| Formula | Symmetry | System | Theory | Remark | Result |
|---|---|---|---|---|---|
| ZnInGaO₄ (zinc indium gallium oxide) | R3m | Ag at the Zn position, ordered cell, q = +1, no phonon-electron scattering, n_def = 1e20 cm⁻³, isotropic average | HSE06 (partly with r2SCAN force constants) + T-matrix and Boltzmann transport | the same calculation in r2SCAN missed its lab check on dopants that give free carriers; the defect's scattering is probably a little low; the real, disordered material conducts heat much less well | lattice thermal conductivity at 300 K (free paths limited by boundaries to 20 nm) 4.92 W/(m K); lattice thermal conductivity at 300 K (free paths limited by boundaries to 100 nm) 7.91 W/(m K); lattice thermal conductivity at 300 K (free paths limited by boundaries to 1000 nm) 12.5 W/(m K) |
| 4H-SiC | P63mc | Al on C's site, 4H polytype, hexagonal (h) C site, charge +3, 2 unpaired electrons, Al relaxed off the site, like an interstitial beside a vacancy, no free-carrier scattering, averaged over directions | PBEsol (partly with r2SCAN force constants) + T-matrix and Boltzmann transport | the same calculation in r2SCAN missed its lab check on dopants that give free carriers; the defect's scattering is probably a little low; leaves out scattering by the defect's spin or reorientation; rough, as it's largely extrapolated to long waves; from a small supercell, whose images affect the defect strongly | lattice thermal conductivity at 300 K (1e21 defects/cm³) 43.0 W/(m K) |